Simulation summary

rev-vdW-DF2 gives the reaction Al(C2H5)3* + RhCl(CO)2* → Al(C2H5)3Cl* + Rh(CO)2* on Al/Rh-terminated RhAl(110) (remark: a lower path, on which other bonds change too, may exist) a length of the breaking Rh-Cl bond in the transition state of 2.94 Å, a TS Al···Cl distance (bond formation) of 3.26 Å, a ν‡ (magnitude of the imaginary frequency, fixed slab) of 29 cm-1, a net adsorbate charge at the transition state from Bader analysis of -1.27 e and a ΔE_ZPE‡ for the forward reaction of 0.00 eV.
rev-vdW-DF2 gives the surface reaction RhCl3(ads) + H(ads) → RhCl2(ads) + HCl(ads) on the Si-terminated (011) surface of MnP-type RhSi (lattice parameters b < a < c) (remark: the saddle is only one stage's, and another may be higher; DFT didn't follow the whole path) a length of the breaking Rh-Cl bond in the transition state of 2.48 Å, a TS Cl···H distance (bond formation) of 1.52 Å, a ν‡ (magnitude of the imaginary frequency, fixed slab) of 262 cm-1, a net adsorbate charge at the transition state from Bader analysis of -1.39 e and a ΔE_ZPE‡ for the forward reaction of -0.12 eV.